Simulation summary

compound & symmetry & case & theory & remark & calculated band gap [eV] & experiment \\
\hline
monoclinic ScSeF & C2/m & - & GW (G0W0@r2SCAN) & - & 3.27 & - \\
tetragonal K2Mg2PAs & P4mm & - & vdW-DF3-opt2 & - & 1.35 & - \\
orthorhombic Cu2CdSnSe2S2 & Fmm2 & - & DFT-HSE06 & - & 0.93 & - \\
geikielite (MgTiO3) & - & -4.5% uniaxial strain along [0001], other dimensions held & MS1 & - & 3.94 & unstrained MgTiO3 (R-3): band gap = 3.7 eV (298 K) \\
tetragonal Cu2ZnSnSe4 & I-42m & -0.8% uniaxial strain along [110] & PBEsol+U & doubtful: so small a gap may close between the k-points & 0.07 & unstrained Cu2ZnSnSe4 (kesterite, I-4): band gap = 1.05 eV (direct, at zone centre, diffuse reflectance and transmission) \\
monoclinic Sr2AgAuO4 & C2/m & - & DFT (LDA) & - & 0.72 & - \\
tetragonal TmAgSe2 & P-42_1m & - & DFT-HSE06 & doubtful & 1.43 & - \\
hexagonal Mg5Zn & P-6m2 & - & mBEEF & - & 0.00 & - \\
chalcopyrite ZnSnP2 & I-42d & -1.5% uniaxial strain along [110] & GLLB-SC & - & 1.54 & unstrained ZnSnP2 (I-42d): band gap = 1.62 eV \\
tetragonal Ir8PdPt & P4/m & - & DFT (LDA) & - & 0.00 & - \\
In7P6Sb & R3m & - & SOGGA11 & - & 0.00 & - \\
monoclinic Zn8S6TeSe & Pm & - & DFT-HSE06 & - & 2.80 & - \\
Cu3Au-type TiIr3 & - & -1% biaxial strain in the (111) plane & DFT-HSE06 & - & 0.00 & - \\
tetragonal Ti2NbSi2 & P4/mbm & - & AM05 & - & 0.00 & - \\
rhombohedral Sr2SbCl & R-3m & - & HSE12 & - & 1.82 & - \\
tetragonal SrCa2Si & P4/mmm & - & DFT (LDA) & - & 0.00 & - \\